{"compound": "In DB (neighbors: 2 P, 1 O) near the Al₂O₃/InP(001) interface (In-terminated InP)", "system": "0.4 Å into the InP from interface 2, the lower cation-terminated (001) face of InP against Al2O3, total charge 0, reaction: In• + H2 → In-H + H", "method": "r2SCAN+rVV10", "remark": "one path at one site in one model; the released atom ends up bonded, not free; may include a change elsewhere in the stack; not checked against measurements", "energy of the separated products relative to the separated reactants [eV]": 1.94}
{"compound": "nickel monosilicide (NiSi)", "space_group": "Pnma, orthorhombic", "system": "freestanding 0.51-nm-thick (100)-oriented thin film, 8-atomic-layer slab, Si-terminated on both sides, unrelaxed spacing of 0.87 Å to the subsurface Ni layer", "method": "RPBE on rescaled r2SCAN geometries", "remark": "this method missed its lab check on elements' work functions", "Φ [eV]": 4.77}
{"compound": "beta-gallium sesquioxide", "space_group": "C2/m, monoclinic", "system": "defect pair of an interstitial H atom and Fe substituting for Ga (Hᵢ–Fe_Ga), charge +1, spin 5/2, on the Ga site with 6 O at a mean 2.00 Å, about Cs symmetry, nucleus: Ga with 6 O at 1.93 to 2.08 Å, 3.06 Å from the atom with the most spin, mean of 2 alike", "method": "PBEsol on HSE06 geometries", "remark": "the isotropic part lacks core polarization", "A_iso(⁶⁹Ga) [MHz]": 7.30, "dipolar hyperfine coupling T(⁶⁹Ga) (A∥ = A_iso + 2T) [MHz]": 0.80}
{"compound": "Hf₃Si₂", "space_group": "P4/mbm, tetragonal", "method": "optB88-vdW//rev-vdW-DF2", "remark": "not checked against measurements", "harmonic formation free energy at 200 °C [eV atom⁻¹]": -0.709, "harmonic formation free energy at 300 °C [eV atom⁻¹]": -0.705, "harmonic formation free energy at 400 °C [eV atom⁻¹]": -0.702}
{"compound": "S-phase Al₂CuMg", "system": "(111) single crystal, transport along [11̄0], fully diffuse surface scattering (p = 0)", "method": "r2SCAN + a Boltzmann size-effect model", "remark": "not checked against measurements; its bulk resistivity comes from a calculation that missed its lab check", "295 K resistivity of a square nanowire, 5 nm × 5 nm cross-section [μΩ-cm]": 39.9, "295 K resistivity of a square nanowire, 10 nm × 10 nm cross-section [μΩ-cm]": 24.0, "295 K resistivity of a square nanowire, 20 nm × 20 nm cross-section [μΩ-cm]": 15.9}
{"compound": "CdI2-type hafnium(IV) sulfide", "system": "interstitial Na atom (Naᵢ)", "method": "r2SCAN+rVV10", "Na–S nearest-neighbour bond length for charge +1 [Å]": 2.65}
{"compound": "chain-C6(ad) → 2 CCC(ad) on the Si termination of CoSi₂(111)", "system": "chain-C6: a chain of bare carbon atoms", "method": "r2SCAN+rVV10//rev-vdW-DF2", "remark": "not checked against measurements; the surface itself rearranges", "ΔE of reaction with adsorbates at infinite separation [eV]": 1.27}
{"compound": "N at the coincidence boundary between Rh (111) and Ti (0001)", "system": "one impurity atom per 1.00 nm², near-coincidence match of 16:13 surface cells, in-plane rotation 13.9°, misfit accommodated by straining the titanium 1.6% and 1.6%", "method": "RPBE", "remark": "not checked against measurements; an idealized interface, with no sites tried inside the Ti; a lower, rearranged form isn't counted", "segregation energy from interstitial solution in bulk rhodium to the energetically most favourable site (negative if bound) [eV]": -3.49}
{"compound": "isolated neutral Si–Rh atom pair", "system": "lowest unrestricted SCF solution located", "method": "scalar-relativistic PBE0", "remark": "unlike r2SCAN's", "difference between the numbers of majority- and minority-spin electrons at 0.7 Å": 1}
{"compound": "SiO + I⁺ + 2e⁻ channel in the electron ionization of gas-phase SiOI", "method": "r2SCAN-D4//ωB97X-D3(BJ)", "remark": "not checked against measurements", "thermodynamic threshold (T = 0 K) [eV]": 11.31}
{"compound": "otherwise hydrogen-terminated Si(110) surface", "system": "reaction SiH2Cl* + H* → SiH2* + HCl(g) (elimination from an adsorbed fragment; the group's Cl leaves with the other site's H) at two bonded surface atoms (Ge-SiH2Cl and Ge-H), slab model with a 1.25 nm² lateral cell", "method": "HSE06-D3(BJ)//r2SCAN+rVV10", "remark": "not checked against measurements; the path's product lies well above the lowest", "reaction energy with products at infinite separation [eV]": 2.88}
{"compound": "reaction Ir(acac)(CO)2* → Ir(acac)(CO)* + CO* on Ir(111) precovered with 6.2 CH3 per nm²", "system": "1.61 nm² cell, acac: acetylacetonate", "method": "harmonic transition-state theory on RPBE//rev-vdW-DF2", "remark": "may be too fast, as any rise to the separated fragments isn't counted; the reactant is unbound in this method, so this means little", "log₁₀ of the forward rate constant k_f (s⁻¹) at 200 °C": 9.3, "log₁₀ of the forward rate constant k_f (s⁻¹) at 300 °C": 10.0, "log₁₀ of the forward rate constant k_f (s⁻¹) at 400 °C": 10.4}
{"compound": "water-induced Ge–Si bond scission in aqueous GeH(SiH₃)(OH)-SiH₃ (a molecular model of SiGe)", "system": "3 additional explicit water molecules, pure water, direct pathway without an adduct", "method": "ωB97M-V/SMD//B3LYP-D4", "remark": "this method missed its lab check; ωB97M-V's barriers for Ge and SiGe are far above those from measured etch rates", "ΔG‡(25 °C, largest rise from reactants or any earlier minimum) [kJ mol⁻¹]": 166.6, "log10 of the Eyring rate constant per bond (s⁻¹) in pure water at 25 °C": -16.4}
{"compound": "copper (Cu)", "space_group": "Fm3̄m, cubic", "system": "B at a vacancy trap site, B coordinated by 12 Cu", "method": "r2SCAN", "remark": "rough, from a coarse k-mesh", "relaxation volume ΔV_rel [Å^3]": -5.2}
{"compound": "β-trisilicon tetranitride", "space_group": "P6₃/m, hexagonal", "system": "Fe substituting for Si (Fe_Si), charge -2, spin 2, about Cs symmetry, nucleus: Si with 4 N at 1.65 to 1.75 Å, 2.99 Å from the atom with the most spin", "method": "DD-PBE0 on HSE06 geometries", "Voronoi atomic spin population ρ [electrons]": 0.008}
{"compound": "the first transition state in the aqueous oxidation of the Si-Si bond of SiH2(OH)-SiH2SiH3 (a cluster model of silicon) by HO2⁻", "system": "3 further explicit waters, etchant at 1 mol/L, multistep oxidation; at this point: Si-O forms", "method": "ωB97M-V/SMD//B3LYP-D4", "Si(central)–Si(leaving) Wiberg index": 0.94, "intrinsic atomic orbital (IAO) charge on the Si center [e]": 0.89, "intrinsic atomic orbital (IAO) charge of the departing silicon [e]": 0.15, "Si-O WBO (bond being formed)": 0.14}
{"compound": "Ru(0001), with a full layer of H in fcc hollows", "system": "Cl atom (bonded to Al; one of 3 alike) of intact adsorbed AlCl3, coverage 0.99 per nm²", "method": "r2SCAN ΔSCF on r2SCAN+rVV10 geometries", "remark": "not checked against measurements", "Cl 2p3/2 binding energy shift relative to Cl bonded to Al in gas-phase AlCl₃ (work function of the adsorbate-free surface added) [eV]": -3.54, "Cl 2p3/2 CLS in the initial-state approximation, relative to Cl bonded to Al in gas-phase AlCl₃, after addition of the adsorbate-free slab's work function [eV]": -1.44, "Cl 2p3/2 core-level shift minus its initial-state part, both relative to Cl bonded to Al in gas-phase AlCl₃ and with the adsorbate-free surface work function added [eV]": -2.10}
{"compound": "amorphous SiO₂ with a surface OH concentration of 4.1 × 10¹⁴ cm⁻²", "system": "etch step (*O)2Si(OH)2 + H2O(g) + H2O(g) → (*O)Si(OH)3 + *OH + H2O(g) (H2O breaking the Si-O back bond, with a second H2O as the proton's relay; once the site has reacted with 1 H2O), four-coordinate Si site, Si-O = 1.61/1.63/1.63/1.63 Å in the initial state, 1.63 Å bond dissociates, 1.45 nm² periodic cell", "method": "RPBE//r2SCAN+rVV10", "remark": "not checked against measurements; one patch of a glass that a learned potential made; one site of one small amorphous model; the surface is metastable, as it has a lower form", "total adsorption energy of the two co-adsorbed reactants (negative for exothermic adsorption) [eV]": -0.67, "E_rxn (non-interacting products minus non-interacting reactants) [eV]": -0.06, "reaction energy E_rxn (separated reactants to separated products, best of the sites sampled) [eV]": 0.06, "final-state energy relative to the separated reactants (products still adsorbed) [eV]": -0.11, "E_des of the gaseous product [eV]": 0.05}
{"compound": "bare Cu(111) versus hydroxylated monoclinic ZrO₂(1̄11), with 4.5 bridging OH per nm²", "system": "initial uptake of tetrakis(tert-butoxo)hafnium with no inhibitor, p_precursor = 10 Pa", "method": "transition-state theory on rev-vdW-DF2//r2SCAN+rVV10 (no better than guessing on published processes)", "remark": "this method missed its lab check on sticking probabilities; first steps on ideal surfaces, not a film's selectivity; this approach missed its lab check on selectivity", "log10 uptake rate on Cu(111) minus log10 uptake rate on ZrO₂ at 150 °C": -5.1}
{"compound": "non-crystalline InGaZnO₄", "system": "O atom (bonded to 2 In and 2 Zn; to 2 In and 1 Zn without the defect; 3.14 Å from the defect) at an O vacancy holding one H (charge +1; as H on metal; the missing O was bonded to 1 In, 1 Ga and 1 Zn; nearest metals In at 1.9 Å, Ga at 2.3 Å, Zn at 2.4 Å, In at 2.8 Å and In at 3.4 Å)", "method": "LAK on r2SCAN geometries", "remark": "such values missed their lab check; a learned potential made the glass", "¹⁷O C_Q [MHz]": 1.87}
{"compound": "nickel (Ni)", "space_group": "Fm3̄m, cubic", "system": "under uniaxial tension along [110], all other stress components relaxed", "method": "PBEsol", "total magnetization per 1-atom cell under 8.5% tensile strain [Bohr magnetons]": 0.62, "total magnetization per 1-atom cell under 10% tensile strain [Bohr magnetons]": 0.61, "total magnetization per 1-atom cell under 12.5% tensile strain [Bohr magnetons]": 0.60}
{"compound": "H₂PO₄⁻-mediated hydrolysis of the Si–O linkage in the SiO₂ model compound Si(OH)₂F-OSi(OH)₃ under aqueous conditions", "system": "associative attack at 1 molar etchant, with 3 more water molecules included explicitly", "method": "ωB97M-V/SMD//B3LYP-D4", "remark": "this method missed its lab check; the change with temperature is unreliable", "ΔG‡(80 °C, largest rise from reactants or any earlier minimum) [kJ mol⁻¹]": 61.9, "log10(k_Eyring/s⁻¹) per bond at 80 °C with 1 mol/L etchant": 3.7, "ΔG‡(160 °C, largest rise from reactants or any earlier minimum) [kJ mol⁻¹]": 77.2, "log10(k_Eyring/s⁻¹) per bond at 160 °C with 1 mol/L etchant": 3.6}
{"compound": "non-crystalline In-Zn oxide of metal composition In:Zn = 2:1", "system": "In atom (bonded to 6 O; 3.80 Å from the defect) at an O vacancy (charge 0; the missing O was bonded to 3 In; nearest metals In at 1.7 Å, In at 1.8 Å, In at 2.8 Å, In at 3.3 Å and In at 3.7 Å)", "method": "r2SCAN", "remark": "such values missed their lab check, which had only other elements; a learned potential made the glass", "¹¹⁵In quadrupolar coupling constant C_Q [MHz]": 133, "quadrupole asymmetry parameter η": 0.78}
{"compound": "Al₂₁Pt₈", "space_group": "I4₁/a, tetragonal", "method": "r2SCAN+rVV10//rev-vdW-DF2", "remark": "not checked against measurements", "harmonic formation free energy at 200 °C [eV atom⁻¹]": -0.775, "harmonic formation free energy at 300 °C [eV atom⁻¹]": -0.772, "harmonic formation free energy at 400 °C [eV atom⁻¹]": -0.768}